First-principles data

1. Pd2P [No. 225]: PBEsol+DMFT maximum PM-phase persistent d-shell moment 0.032 Bohr magnetons, largest instantaneous d-electron local moment 0.801 Bohr magnetons, quasi-particle mass in units of the bare band mass 1.043
2. Cu3AsS4 [No. 215], lithium dopant on a copper site, 1 out of 12: HSE03 density of states N(E) averaged over approximately E_F ± 0.4 eV 0.182 states/eV per atom
3. Ga8N3P3Sb2 [Pm], neutral Ga vacancy (site 2 of 8), 32-atom cell: DFT-r2SCAN density of states N(E) averaged over approximately E_F ± 0.4 eV 0.118 states/eV per atom
4. Pd9TiY2 [No. 123], neutral yttrium vacancy, 24 atoms/cell: DFT-PBEsol density of states N(E) averaged over approximately E_F ± 0.4 eV 0.742 states/eV per atom
5. Rb2MnF4 [C2/m], Bi substituting for Mn, 1 in 4: PBEsol+U total spin moment per cell 4 Bohr magnetons, highest spin magnetic moment among all atomic sites 4.636 Bohr magnetons
6. ordered BaZnSi0.5Sn0.5 [No. 187], (11-20) surface plane, film thickness 9.0 Å: DFT (LDA) calculated smallest valence-to-conduction band gap at the same k-point 0.176 eV
7. Ni2Co2Ru [No. 12], (100) surface plane, film thickness 3.6 Å: DFT-r2SCAN work function 4.77 eV
8. Ir5Rh3 [P4/mmm], Ag substituting for Rh (site 2 of 2), 8.33% Ag: DFT-r2SCAN lattice parameter along the a axis 2.716 Å, length of lattice vector c 15.39 Å, average bond length at the dopant site (12 nearest neighbors) 2.748 Å, change in average atomic volume 0.619 %
9. ordered In0.8Al0.2Sb [No. 82], titanium dopant on an aluminum site, 1 out of 4: DFT-HSE06 (remark: doubtful: it includes the strain energy of another functional's geometry) substitutional energy 1.09 eV
10. GaAg2SrGe [No. 107]: DFT-PBEsol compression modulus 70 GPa
11. GaMnMg2N4 [No. 31], (110) surface plane, film thickness 8.5 Å: DFT-HSE06 ionization potential (IP) 4.76 eV
12. Ta3Mo3C4 [P4mm], neutral Mo vacancy (site 1 of 3), 40-atom cell: DFT-r2SCAN density of states N(E) averaged over approximately E_F ± 0.4 eV 0.478 states/eV per atom
13. Au4Cu5Zn, (100) film, about 13 Å thick (on the ordered crystal's own axes), with Pt for the outermost Au: DFT-HSE06 work function 4.83 eV
14. Cu2BeCl4 [No. 121]: evGW@r2SCAN calculated maximum bandgap in the neighbourhood of the Fermi energy 4.711 eV, calculated HOMO-LUMO energy gap ΔE_HL 4.711 eV
15. NiTi2 [No. 139], (001) surface plane, film thickness 14.4 Å: DFT (LDA) calculated electronic band gap 0.00 eV
16. Co4LaB4 [No. 86]: mBEEF density of states N(E) averaged over approximately E_F ± 0.4 eV 0.498 states/eV per atom
17. ZnCaSbH [No. 166]: DFT-PBEsol (remark: without LO-TO splitting) highest phonon wavenumber at q = 0 (without LO–TO splitting) 1307 cm⁻¹
18. ordered SrYAuSe0.5S2.5 [No. 6]: M08-SO calculated electronic band gap 3.47 eV
19. SrBiVO5 [P-1]: DFT-PBEsol directional harmonic mean hole mass ⟨1/m_h*⟩⁻¹ 2.390 m_e
20. PtRu2Ti3 [No. 123], (101) surface plane, film thickness 11.7 Å: HISS calculated electronic band gap 0.00 eV
21. kotulskite (PdTe): optB88-vdW density of states N(E) averaged over approximately E_F ± 0.4 eV 0.539 states/eV per atom
22. K4I3Cl [Pm-3m]: DFT-r2SCAN directional harmonic mean hole mass ⟨1/m_h*⟩⁻¹ 1.157 m_e, G_H 7.15 GPa, Hill-averaged Young's modulus 18.18 GPa, formation energy referenced to the Fm-3m phases of KCl and KI 36.74 meV per atom, Hill-averaged Poisson ratio 0.271, longitudinal wave speed c_L in a polycrystal 2.831 km/s
23. Al4InZn3Sr2 [No. 21], lithium dopant on a zinc site (4-fold site), 1 out of 9: r2SCAN+rVV10 density of states N(E) averaged over approximately E_F ± 0.4 eV 0.304 states/eV per atom
24. HCoOCl [No. 186]: DFT-r2SCAN formation energy per atom -1.07 eV per atom
25. Hf3Cr3AsP2 [P-62m]: MACE-MPA-0 (machine-learned potential) G_H 75.40 GPa, Hill-averaged Young's modulus 197.6 GPa, single-crystal elastic constant C11 275.2 GPa, single-crystal elastic constant C12 117.7 GPa, single-crystal elastic constant C13 145.4 GPa, single-crystal elastic constant C33 205.8 GPa
26. Sr2CuP2O8 [C2/m], (001) surface, 12.6 Å film: DFT-HSE06 (remark: not the ground state) nearest-neighbor distance averaged over all atoms 1.706 Å, separation of the film's two opposite outermost atomic planes 10.82 Å, shortest interatomic distance d_min 1.505 Å
27. BZrN2Cl [No. 119], (100) surface plane, film thickness 7.8 Å: DFT (LDA) electron affinity (EA) 4.40 eV
28. MgI2 [No. 166], isolated sheet, 2L: rVV10 calculated smallest valence-to-conduction band gap at the same k-point 3.627 eV
29. CrGe [No. 191], (10-10) surface plane, film thickness 5.7 Å: DFT-PBEsol (remark: doubtful) density of states N(E) averaged over approximately E_F ± 0.2 eV 0.847 states/eV per atom, spin polarization around the Fermi energy 20.11 %, highest spin magnetic moment among all atomic sites 2.083 Bohr magnetons
30. RhZrAs [No. 216]: DFT-r2SCAN directional harmonic mean hole mass ⟨1/m_h*⟩⁻¹ 0.333 m_e
31. NiMo4Ta5 [No. 123], (101) surface plane, film thickness 9.4 Å: DFT-PBEsol density of states N(E) averaged over approximately E_F ± 0.2 eV 1.018 states/eV per atom
32. M-fergusonite NbLuO4, platinum dopant on a lutetium site, 1 out of 4: DFT-HSE06 calculated maximum bandgap in the neighbourhood of the Fermi energy 2.088 eV, calculated HOMO-LUMO energy gap ΔE_HL 2.088 eV, total spin moment per cell 1 Bohr magnetons, highest spin magnetic moment among all atomic sites 0.582 Bohr magnetons